Simulation summary

Task: estimate the r2SCAN molecular dynamics result for one impact of a neutral 50 eV Ar atom on reconstructed, unterminated β-Si3N4(0001) slab (incident at 75° from the normal, on a line that passes 1.55 Å from N 0.5 Å below the top and 1.64 Å from Si 0.9 Å below the top, slab at 0 K, depths below the host's highest atom, negative above it) (remark: one trajectory, not a mean).
Answer: depth of the projectile (at 0.8 fs) -2.96 Å, depth of the projectile (at 5 fs) -2.80 Å, depth of the projectile (at 9.2 fs) -2.63 Å, depth of the projectile (at 13.4 fs) -2.46 Å, depth of the projectile (at 17.6 fs) -2.29 Å and depth of the projectile (at 21.7 fs) -2.13 Å

Task: estimate the PBEsol result for the band of the C-H stretch of CH3 bonded to N (the 7th highest in wavenumber of 7 such; one mode per cell) at the reacting site after the step Ta(NMe2)5 → Ta(NMe2)4* + NMe2* on pristine Ru(0001) slab (1.0 nm² cell) (remark: such values missed their lab check in r2SCAN+rVV10; another conformer than in r2SCAN+rVV10; the product may have lower forms).
Answer: harmonic wavenumber 2377 cm-1

Task: estimate the PW6B95-D3(BJ)//ωB97X-D3(BJ) result for the gas-phase ligand exchange Sn(CH3)4 + Si(CH3)3(N(CH3)2) → Sn(N(CH3)2)(CH3)3 + Si(CH3)4 (remark: not checked against measurements).
Answer: reaction enthalpy at 298 K 37.6 kJ/mol

Q: What does LAK on r2SCAN geometries give for an O atom (bonded to 2 In and 2 Zn at 1.98 to 2.25 Å) in a-InGaZnO (In:Ga:Zn = 2:1:3) (defect-free, quenched sample 7) (remark: such values missed their lab check; a learned potential made the glass)?
A: The quadrupole coupling C_Q of ¹⁷O is 2.18 MHz.

Task: estimate the r²SCAN result for an O atom (bonded to 3 Ga; 1.70 Å from the defect) at interstitial H (charge +1; as a hydroxyl; nearest metals Ga at 2.3 Å, Ga at 2.7 Å, In at 2.7 Å, Ga at 2.8 Å and Ga at 2.9 Å) in amorphous ternary oxide containing indium and gallium in a mole ratio of 1 to 2 (remark: not checked against measurements; a learned potential made the glass; includes a lasting rearrangement of the glass; without the cell's charged background, about 0.2 eV higher per unit of positive charge; with the core hole its sign may differ).
Answer: initial-state O 1s binding-energy shift (relative to its element's mean in the defect-free film) 0.45 eV and initial-state O 1s binding-energy shift (relative to the same atom without the defect) 0.21 eV

Task: estimate the r2SCAN-D4/SMD//B3LYP-D4 with no outer waters result for the aqueous equilibrium [TeO(OH)2(H2O)] + C3H4O4 ⇌ [Te(C3H3O4)(OH)3] + H2O (ligand, in any protonation state: malonate) (remark: not checked against measurements, and ωB97M-V/SMD's mean absolute error on binding constants is 9.3 log units).
Answer: log10 of the equilibrium constant at 25 °C 6.2

Task: estimate the optB88-vdW//rev-vdW-DF2 result for the reaction SiH4* → SiH3* + H* on Co/Si-terminated CoSi(100) precovered with 1.9 (Cp) per nm² (1.56 nm² cell) (remark: the same calculation in rev-vdW-DF2 missed its lab check on clean surfaces' barriers; the clean surface's value is doubtful; the clean surface's cell may differ in width).
Answer: energy of the transition state less that on the clean surface, both relative to the gas -0.05 eV

Q: What does RPBE+D4 give for diffusion of the interstitial N in bulk NiAl (remark: the same calculation in r2SCAN missed its lab check)?
A: The migration barrier is 0.48 eV.